Simulation summary

[r2SCAN] beta-silicon nitride (P63/m), interstitial iridium, total magnetic moment 2 μB for q = +1 and 1 μB for q = 0 (remark: such values missed their lab check): spectral width of the emission at T = 0 K (e⁻ capture, initial q = +1) = 0.40 eV, emission linewidth at 0 K for hole capture by the 0 charge state = 0.47 eV
[HISS] monoclinic hafnium oxide (P21/c), carbon-for-oxygen substitution, O sublattice position coordinated by 3 Hf atoms, mean separation 2.08 Å, total spin magnetization 0 μB (charge state +2), 1 μB (charge state +1), metastable state of the +2 defect (remark: one charge is never the lowest (negative U); the spin is unsure; a lower electronic state was found; such values missed their lab check): spectral width of the emission at T = 0 K (e⁻ capture, initial q = +2) = 0.57 eV
[r2SCAN] 4H-silicon carbide, vanadium-for-silicon substitution, k configuration on the Si sublattice, M(q = +1) = 0 μ_B, M(q = 0) = 1 μ_B (remark: such values missed their lab check): spectral width of the emission at T = 0 K (e⁻ capture, initial q = +1) = 0.40 eV, emission linewidth at 0 K for hole capture by the 0 charge state = 0.39 eV
[HISS] diamond cubic Si (Fd-3m), S on Si's site next to interstitial C, net spin 1 μB at charge +1 and 0 μB at charge 0 (remark: the same atoms are lower as another defect; such values missed their lab check): spectral width of the emission at T = 0 K (e⁻ capture, initial q = +1) = 0.17 eV, emission linewidth at 0 K for hole capture by the 0 charge state = 0.16 eV
[HISS] wurtzite gallium nitride, osmium-for-gallium substitution, total magnetic moment 1 μB for q = +2 and 0 μB for q = +1 (remark: such values missed their lab check): spectral width of the emission at T = 0 K (e⁻ capture, initial q = +2) = 0.43 eV, emission linewidth at 0 K for hole capture by the +1 charge state = 0.40 eV
[DD-r2SCAN] low quartz (silica), hafnium-for-silicon substitution next to an oxygen monovacancy, total magnetic moment 0 μB for q = 0 and 1 μB for q = -1 (remark: the same atoms are lower as another defect; such values missed their lab check): emission linewidth at 0 K for hole capture by the -1 charge state = 0.61 eV
[DD-r2SCAN] Si2N2O (Cmc21), vacancy of Si, net spin 1 μB at charge -1 and 0 μB at charge -2, in a metastable form at charge -1 (remark: one charge is never the lowest (negative U); such values missed their lab check): spectral width of the emission at T = 0 K (e⁻ capture, initial q = -1) = 0.72 eV, emission linewidth at 0 K for hole capture by the -2 charge state = 0.69 eV